First-principles data

Crystal & Symmetry & Case & Functional & Remark & Result \\
\hline
ReFeP & - & film, in (010) orientation,, ~8 Å thick, outermost Fe replaced by Cr & DFT-HSE06 & - & net magnetic moment 0.79 μB/atom \\
VIr2 & I41/amd & (001) surface, 11.5-Å-thick slab & r2SCAN+D3(BJ)-ATM & - & density of states within about 0.2 eV of the Fermi level 0.785 states/eV per atom; spin polarisation near the Fermi level 26.15 %; largest spin moment on one atom 1.062 μB \\
HgZnS2 & - & (100) film, about 10 Å thick (on the ordered crystal's own axes), with Te for the outermost S & DFT (LDA) & - & calculated band gap 1.17 eV \\
K2Sn3Te5 & C2/m & (100) surface, 13.6-Å-thick slab & DFT-HSE06 & - & mean distance to the nearest neighbour 2.991 Å; distance between the film's outermost nuclei 12.16 Å; shortest distance between two atoms 2.722 Å \\
TiHfTaSe6 & P3m1 & neutral Ta(i) center, 36-atom supercell, referenced to the pure elements & r2SCAN+D3(BJ) & - & formation energy -0.76 eV \\
Sr2UCu2S5 & C2/m & (010) surface, 7.8-Å-thick slab & DFT-HSE06 & - & net magnetic moment 0.20 μB/atom \\
K2FeGeTe4 & I-42m & - & DFT-PBEsol & - & calculated gap between filled and empty levels 0.089 eV \\
ScZn2Ga & P4/mmm & In(Ga) center, 1 of 8 replaced & DFT-HSE06 & - & density of states within about 0.4 eV of the Fermi level 0.451 states/eV per atom \\
RuRhNi2 & I-4m2 & (100) surface, 5.4 Å film & HSE12s & - & calculated band gap 0.00 eV \\
Pd5Zn4Al & P4/mmm & (110) surface, 4.4-Å-thick slab & BEEF-vdW & - & work function 4.71 eV \\
Mg2Ni3As & P63/mmc & In(Mg) center, 1 of 12 replaced & DFT-PBEsol & - & substitution energy 0.44 eV \\
Fe12Co3Ni & Pm-3m & - & DFT-PBEsol & - & energy of mixing from Fe3Co and Fe3Ni in the Fm-3m structure -2.436 meV/atom; shear modulus (Hill average) 103.5 GPa; Young's modulus (Hill average) 267.4 GPa; highest zone-centre vibration of the computed cell 323.2 cm⁻¹; Poisson's ratio (Hill average) 0.292; longitudinal speed of sound in a polycrystal 6.426 km/s \\
Ca5Cu2In & Fmmm & neutral In-on-Ca antisite (14-fold site), 32-atom cell, from the pure elements & DFT-PBEsol & - & formation energy -0.33 eV \\
Mg5ZnGa6 & Immm & (001) surface, 12.7-Å-thick slab & DFT-PBEsol & - & surface energy 0.74 J/m2 \\
TiMo7 & R-3m & neutral V(Mo) center (site 3 of 3), 32-atom host supercell & HSEsol & - & density of states within about 0.4 eV of the Fermi level 0.527 states/eV per atom \\
VMo4Si10 & I4/mmm & - & DFT (LDA) & - & density of states within about 0.4 eV of the Fermi level 0.218 states/eV per atom \\
WRh8 & - & (110) film, about 11 Å thick ({100} on the underlying cubic axes) & SG4 & - & density of states within about 0.2 eV of the Fermi level 1.203 states/eV per atom \\
Ir2Si & Fm-3m & (111) surface, 12.9-Å-thick slab & HSEsol & - & calculated band gap 0.00 eV \\
SrScHfPt2 & I-4m2 & (100) surface, 9.1-Å-thick slab & DFT-PBEsol & - & density of states within about 0.2 eV of the Fermi level 1.106 states/eV per atom \\
Mn3Sn2 & R-3m & (10-11) surface, 17.8-Å-thick slab & DFT-PBEsol & not the ground state; doubtful & work function 4.59 eV \\
Sc4CP2 & Pbam & (010) surface, 15.5-Å-thick slab & DFT-HSE06 & - & density of states within about 0.2 eV of the Fermi level 0.595 states/eV per atom \\
CsHS & I4/m & (101) surface, 12.0 Å film & AM05 & doubtful: it includes the strain energy of another functional's geometry & surface energy 0.17 J/m2 \\
AgAuTa2S6 & C2/m & - & DFT-HSE06 & - & calculated band gap 0.55 eV \\
MnAu5Al & P4/mmm & Re(Mn) center, 1 of 4 replaced & BEEF-vdW & doubtful & net spin moment of the cell 2.405 μB \\